Simulation summary

r2SCAN predicts that La3AuSn3 [C2/m] has a worst-axis ρ0λ of 73.3 ×10⁻¹⁶ Ω m².
r2SCAN+rVV10 predicts that Ba2PtSbN [P4/mmm] has a worst-axis ρ0λ of 589 ×10⁻¹⁶ Ω m².
r2SCAN predicts that YScPdCu [Amm2] has a worst-axis ρ0λ of 24.5 ×10⁻¹⁶ Ω m².
r2SCAN gives Ce2Tc2Ge2C [C2/m] a worst-axis ρ0λ of 55.4 ×10⁻¹⁶ Ω m².
r2SCAN gives Ba2RhPtSn4 [Amm2] a worst-axis ρ0λ of 30.3 ×10⁻¹⁶ Ω m².
r2SCAN predicts that V2ZnC [R3m] has a worst-axis ρ0λ of 31.7 ×10⁻¹⁶ Ω m².
r2SCAN predicts that V3WCr [C2/m] has a worst-axis ρ0λ of 9.05 ×10⁻¹⁶ Ω m².
r2SCAN gives Fe4Rh3Pt2 [C2/m] a worst-axis ρ0λ of 16.6 ×10⁻¹⁶ Ω m² and a transport spin polarization Pt of 55 %.
r2SCAN gives Zr3Au4Zn4 [Immm] a worst-axis ρ0λ of 59.3 ×10⁻¹⁶ Ω m².
r2SCAN+rVV10 predicts that Ba4RhI2Cl [P2/m] has a worst-axis ρ0λ of 130 ×10⁻¹⁶ Ω m².
r2SCAN gives Ca2GaGe3 [Fmmm] a worst-axis ρ0λ of 40.4 ×10⁻¹⁶ Ω m².
r2SCAN predicts that MnRu5Al6 [Immm] has a worst-axis ρ0λ of 24.1 ×10⁻¹⁶ Ω m².